Formula, Symmetry, Case, Functional, Remark, Result
Ca4SiN4, P2_1/c, vacant silicon site (Va_Si), r2SCAN with HSE06 band edges, -, emission bandwidth at room temperature for hole capture by a center of charge +1 0.46 eV
LiC2O2, C2/m, "nitrogen on the oxygen site (N_O), site 4h at 0 0.26 0.5", r2SCAN with HSE06 band edges, -, emission bandwidth at room temperature for hole capture by a center of charge -1 0.65 eV
KAgO, I4/mmm, Cd on Ag's site, r2SCAN with HSE06 band edges, -, emission bandwidth at room temperature for hole capture by a center of charge 0 0.42 eV
AlSnSbO6, P-31c, nitrogen on the oxygen site (N_O), r2SCAN with HSE06 band edges, further charges may be stable, emission bandwidth at room temperature for hole capture by a center of charge -1 0.65 eV
La2WO6, Pmn21, "F on O's site, site 2a at 0 0.01 0.54", r2SCAN with HSE06 band edges, further charges may be stable, emission bandwidth at room temperature for hole capture by a center of charge 0 0.69 eV
columbite-type MgV2O6, Pbcn, "fluorine on the oxygen site (F_O), site 8d at 0.1 0.4 0.05", r2SCAN with HSE06 band edges, further charges may be stable, emission bandwidth at room temperature for hole capture by a center of charge 0 0.59 eV
lithium titanium oxide Li2Ti6O13, C2/m, "fluorine on the oxygen site (F_O), site 4i at 0.16 0 0.9", r2SCAN with HSE06 band edges, further charges may be stable, emission bandwidth at room temperature for hole capture by a center of charge 0 0.64 eV
sodium praseodymium telluride NaPrTe2, Fd-3m, vacant praseodymium site (Va_Pr), r2SCAN+rVV10 with HSE06 band edges, further charges may be stable, "PL FWHM (300 K, electron capture, initial charge -2) 0.32 eV"